DFT results

Calculations on a defect pair of C at an interstitial site and substitutional Al in Si (charge 0, spin 1/2, about C2v symmetry, nucleus: Si with 4 Si at 2.36 to 2.37 Å, 4.95 Å from the atom with the most spin, mean of 4 alike) with r²SCAN on HSE06 geometries yield an atomic spin population (Voronoi partitioning) of 0.002 electrons.

Calculations on Ti at an interstitial site in monoclinic HfO2 (charge -1, spin 1/2, about C1 symmetry, nucleus: Hf with 7 O at 2.03 to 2.25 Å, 5.15 Å from the atom with the most spin) with PBEsol on HSE06 geometries yield an atomic spin population (Voronoi partitioning) of 0.011 electrons.

With HSE06, we obtain for Mg on Si's site next to a vacancy of N in beta-Si3N4 in P63/m (charge 0, spin 1/2, on the N site with 3 Si at a mean 1.73 Å, about Cs symmetry, nucleus: Si with 4 N at 1.72 to 1.76 Å, 4.75 Å from the atom with the most spin, mean of 2 alike) (remark: this charge is never the stable one) an atomic spin population (Voronoi partitioning) of 0.003 electrons, a l = 0 projected spin population in the atom's PAW sphere of 0.001 electrons, a spin-up minus spin-down p occupation in the atom's PAW sphere of 0.001 electrons and a N_d↑ − N_d↓ in the atom's PAW sphere of 0.001 electrons.

With r²SCAN on HSE06 geometries, we obtain for Ga on the Si site in 4H-SiC (4H polytype, charge 0, spin 1/2, on the hexagonal site of Si, about C1 symmetry, nucleus: Si with 4 C at 1.87 to 1.90 Å, 4.86 Å from the atom with the most spin) an atomic spin population (Voronoi partitioning) of 0.007 electrons.

Calculations on an O-site vacancy in alpha-quartz SiO2 (charge +1, spin 1/2, about C1 symmetry, nucleus: Si with 3 O at 1.62 Å, with the most spin) with DD-PBE0 on HSE06 geometries (remark: this charge is never the stable one) yield an atomic spin population (Voronoi partitioning) of 0.736 electrons.